Simulation summary

According to LC-ωPBE-D3(BJ)/SMD//B3LYP-D4, the aqueous cleavage of the Si-N bond of Si(NH2)3-NH2 (a cluster model of silicon nitride) by NH2O⁻ (3 further explicit waters, etchant at 1 mol/L, associative path) (remark: this method missed its lab check; the change with temperature is unreliable; ωB97M-V's Si-N barriers are far below those from measured etch rates) has a log10 of the pseudo-first-order Eyring rate constant per bond in s⁻¹ at 80 °C and 1 mol/L etchant of 2.7.
According to r2SCAN, an O atom (bonded to 3 Ga; 3.39 Å from the defect) (the lower in shift of 2 such) at interstitial H (charge -1; as a hydroxyl; nearest metals Ga at 2.0 Å, Ga at 2.5 Å, Ga at 2.5 Å, Ga at 3.1 Å and Ga at 3.7 Å) in amorphous Ga2O3 (remark: not checked against measurements; a learned potential made the glass; metals trap two of the electrons, and in HSE06 such forms are almost never as stable as charge +1; without the cell's charged background, about 0.2 eV higher per unit of positive charge; with the core hole its sign may differ) has an initial-state contribution to the O 1s binding energy shift from the average over O atoms in the defect-free film of -0.28 eV and an initial-state O 1s core-level binding energy shift relative to the same atom in the defect-free structure of -0.07 eV.
According to r2SCAN+rVV10, a hydrogen adatom on ruthenium (0001) (remark: the program warned about an electronic state) has a shortest distance to an Ru atom at the most stable adsorption site of 1.89 angstrom, a perpendicular height over the clean surface's highest atom, in the most favorable site of 1.07 angstrom, a Bader charge at the most stable site of -0.29 e, an adatom local spin magnetic moment, magnitude, by Hirshfeld analysis at the energetically most favorable site of 0.00 μB and an energy of the hcp hollow relative to the fcc hollow of 0.043 eV.
According to PBE0-D3(BJ)//ωB97X-D3(BJ), Br⁻ formation from gaseous CrBr2 by electron-induced ion-pair dissociation, leaving CrBr⁺ (remark: not checked against measurements) has a thermochemical onset at 0 K of 8.16 eV.
At the PBE0-D3(BJ)//ωB97X-D3(BJ) level, dissociative electron attachment to gas-phase GeHBr3 yielding Br⁻ and GeHBr2 (remark: not checked against measurements) shows a thermochemical onset at 0 K of -0.01 eV.
At the r2SCAN+rVV10 level, Ge-doped m-Hf0.5Zr0.5O2 (P21/c), 6.25 cat% Ge (in-plane lattice fixed to the polar phase's (111) plane at 0% biaxial strain, most stable orientation of this phase, one Hf15Zr15Ge2O64 special quasirandom structure) (remark: the monoclinic phase is strongly distorted) shows a unit-cell volume per cation site of 34.97 Å^3 and a mean in-plane stress (tensile positive) of 3.8 GPa.
According to B2GP-PLYP-D3(BJ)//ωB97X-D3(BJ), O⁻ formation from gaseous IrO3 by electron-induced ion-pair dissociation, leaving IrO2⁺ (remark: not checked against measurements; the double hybrid and the other functionals disagree; spin-contaminated) has a thermochemical onset at 0 K of 12.44 eV.
According to r2SCAN, an extra K atom in fluorosilicate glass (SiOF) with 7% F (charge +1, mean over cells' lowest sites) (remark: this method missed its lab check; the glass is a bond-switching model) has a dNN of K of 2.69 angstrom.
According to HSE06, a vacancy of O in alpha-quartz SiO2 in P3221 (charge +1, spin 1/2, about C1 symmetry, nucleus: O with 2 Si at 1.61 to 1.62 Å, 1.62 Å from the atom with the most spin, the 2nd highest in isotropic coupling's size of 3 such) (remark: this charge is never the stable one) has a ¹⁷O Fermi contact term of -87.9 MHz, a ¹⁷O anisotropic HFCC A_aniso (A∥ = A_iso + 2A_aniso) of -7.06 MHz, a ¹⁷O quadrupole coupling constant of -5.60 MHz, an electric field gradient asymmetry parameter of 0.17, a Voronoi spin population of the atom of 0.052 electrons and a net s-electron spin within the atom's projector augmented-wave sphere of 0.010 electrons.
According to B2GP-PLYP-D3(BJ)//ωB97X-D3(BJ), the gas-phase reaction e + SiHFClBr → SiHFBr + Cl⁺ + 2e (remark: not checked against measurements) has a thermochemical onset at 0 K of 17.63 eV.
According to RPBE on PBEsol geometries, Cl on an interstitial site at the 90° (edge) 1/2⟨111⟩ dislocation in Mo in Im-3m, no. 229 (b = 1/2⟨111⟩, line direction ⟨112⟩, slip plane (110), defect spacing of 7.7 Å along the line) (remark: the same calculation in r2SCAN missed its lab check in other metals) has an Eb to the dislocation, positive if attractive of 4.58 eV.
At the r2SCAN on HSE06 geometries level, Mn on Hf's site in monoclinic HfO2 in P21/c (charge 0, spin 3/2, about C1 symmetry, nucleus: O with 1 Mn at 2.05 Å and 3 Hf at 2.16 to 2.27 Å, 2.05 Å from the atom with the most spin) shows a ¹⁷O quadrupole coupling constant of -2.76 MHz and a Voronoi spin population of the atom of -0.005 electrons.
According to r2SCAN+rVV10, Ru_6 cluster on the clean NiAl(110) surface (lowest-energy structure lying parallel to the surface) has a shortest Ru-Ru bond length in the cluster of 2.38 angstrom, a d_min to surface Ni of 2.42 angstrom, a sum of the Bader charges of the cluster atoms of -3.04 e, a Σm_Hirshfeld over the cluster atoms (spin only) of 0.0 μB and an E_adh (vs. isolated cluster at its as-adsorbed geometry, positive if bound) of 15.03 eV.
At the r2SCAN level, an O atom (bonded to 1 In and 3 Zn; 3.65 Å from the defect) at an O vacancy holding two H (charge +2; as one H on metal and a hydroxyl; the missing O was bonded to 2 In and 1 Zn; nearest metals Zn at 1.9 Å, In at 2.0 Å, In at 2.3 Å, In at 3.2 Å and In at 3.4 Å) in a-In-Zn-O (cation ratio In:Zn = 1:1) (remark: such values missed their lab check; a learned potential made the glass) shows a NQCC C_Q for ¹⁷O of 2.38 MHz and a quadrupolar asymmetry parameter ηQ of 0.33.
According to r2SCAN with spin–orbit coupling, Chevrel phase Mo6CdS8 (geometry optimized at the r²SCAN level) has a specific Sharvin conductance, (0001) plane of 0.225 ×10¹⁵ S/m², a specific Sharvin conductance, (10-10) plane of 0.214 ×10¹⁵ S/m², a specific Sharvin conductance, (11-20) plane of 0.212 ×10¹⁵ S/m² and a specific Sharvin conductance, (10-11) plane of 0.232 ×10¹⁵ S/m².
At the r2SCAN+rVV10 level, the reaction C5H10F3OSi* + H* → C5H11F3OSi at a full inhibitor layer of (dimethylamino)dimethyl(3,3,3-trifluoropropyl)silane (bound by SiMe2(C2H4CF3)(NMe2) + H* → SiC5H10F3* + C2H7N; 1.8 per nm²) on amorphous Al2O3 with 7.2 OH per nm² (1.11 nm² cell) (remark: one patch of a glass that a learned potential made; the slab has a lower form) shows a H–O separation at the saddle point for the bond that forms of 1.09 angstrom, a dTS(O–H) of the bond cleaved in the reaction of 1.47 angstrom, a dTS(O–Al) of the bond cleaved in the reaction of 1.88 angstrom, a lower limit on the imaginary-mode wavenumber at the TS of 416 1/cm and a ΔZPE‡ of -0.07 eV.
According to scalar-relativistic MP2, an isolated pair of neutral Cd and Tl atoms (lowest electronic state found, relative to the separate atoms) (remark: not checked against measurements) has an energy relative to the separated atoms at R = 0.9 Å of 520.0 eV, an energy relative to the separated atoms at R = 1 Å of 332.8 eV and an energy relative to the separated atoms at R = 1.1 Å of 217.2 eV.
At the transition-state theory on optB88-vdW//r2SCAN+rVV10 level, RuO4 adsorbed on a full inhibitor layer of butylamine (bound by BuNH2 → C4H10N* + ½ H2; 5.6 per nm²) on bare TiN(100) (1.78 nm² cell) (remark: not checked against measurements; with estimated vibrations) shows an activation energy of non-dissociative desorption at 250 °C (Arrhenius) of 2.13 eV, a log10(k_des/s⁻¹) for molecular desorption at 150 °C of -7.6, a log10(k_des/s⁻¹) for molecular desorption at 250 °C of -2.7 and a log10(k_des/s⁻¹) for molecular desorption at 350 °C of 0.5.
According to BEEF-vdW on rescaled rev-vdW-DF2 geometries, Ge in place of one Ru atom 1.3 Å below the Al-terminated RuAl(100) surface (remark: the same calculation in rev-vdW-DF2 missed its lab check on pure metals; metastable, as the impurity lies lower away from the site) has a ΔE_sub (Ge from Ge(s), Ru to Ru(s)) of 1.93 eV and an energy of segregation from the corresponding site 4.3 Å deep to this site (negative if favorable) of 0.94 eV.
At the LAK on r2SCAN geometries level, an O atom (of a hydroxyl; neighbours Zn at 2.05 Å (which has 5 O), In at 2.22 Å (6 O), In at 2.25 Å (6 O); H at 0.967 Å; 0.97 Å from the defect) at interstitial H (charge +1; as a hydroxyl; nearest metals Zn at 2.6 Å, In at 2.7 Å, In at 2.8 Å, Ga at 3.2 Å and Ga at 3.2 Å) in low-density amorphous InGaZnO4 (5.53 g/cm³) (remark: such values missed their lab check; a learned potential made the glass; includes a lasting rearrangement of the glass) shows a NQCC C_Q for ¹⁷O of -6.82 MHz and a quadrupolar asymmetry parameter ηQ of 0.21.
According to r2SCAN, a Zn atom (bonded to 4 O; 3.58 Å from the defect) at an O vacancy (charge 0; the missing O was bonded to 1 In, 1 Ga and 1 Zn; nearest metals Ga at 1.4 Å, In at 1.8 Å, Zn at 2.5 Å, In at 3.5 Å and In at 3.5 Å) in a-In–Ga–Zn–O with cation ratio In:Ga:Zn = 1:1:4 (remark: not checked against measurements; a learned potential made the glass; with the core hole its sign may differ) has an initial-state contribution to the Zn 1s binding energy shift from the average over Zn atoms in the defect-free film of 0.51 eV and an initial-state Zn 1s core-level binding energy shift relative to the same atom in the defect-free structure of 0.04 eV.
At the HSE06//r2SCAN+rVV10 level, a single Cu adatom on bare wurtzite ZnO(10-10) (remark: the same calculation in r2SCAN+rVV10 missed its lab check on barriers) shows an Ea for hopping along the fast-diffusion direction of 0.419 eV and an activation energy for adatom hopping in the second easiest direction of 0.936 eV.
According to scalar-relativistic ωB97M-V, an isolated neutral Cl–Pd atom pair (lowest-energy state found, zero impact parameter, as a function of c.m. collision energy) (remark: not checked against measurements) has a turning-point distance for a collision energy of 1000 eV of 0.561 angstrom and a turning-point distance for a collision energy of 3000 eV of 0.3837 angstrom.
At the PBEsol level, a homoepitaxial W adatom on W(211) shows a shortest distance to an W atom at the most stable adsorption site of 2.42 angstrom, a perpendicular height over the clean surface's highest atom, in the most favorable site of 1.09 angstrom, a Bader charge at the most stable site of -0.19 e and an adatom local spin magnetic moment, magnitude, by Hirshfeld analysis at the energetically most favorable site of 0.00 μB.